First-principles data

1. triclinic Ag₂AlBTe₃Se (P1, No. 1): GGA-PBEsol (remark: doubtful) average ε∞ 10.06, direction-averaged n(0) 3.172
2. orthorhombic HfZrSn₂O₈ (Immm, No. 71): r2SCAN meta-GGA average ε∞ 4.248, direction-averaged n(0) 2.061
3. cubic Cs₂LiInCl₆ (Fm3̄m, No. 225), at a pressure of 1 GPa: AM05 average ε∞ 3.175, direction-averaged n(0) 1.782, optical birefringence (extraordinary minus ordinary) 0.000
4. rhombohedral thallium hexafluorophosphate (R3̄m, No. 166): GGA-PBEsol average ε∞ 2.271, direction-averaged n(0) 1.507, optical birefringence (extraordinary minus ordinary) 0.039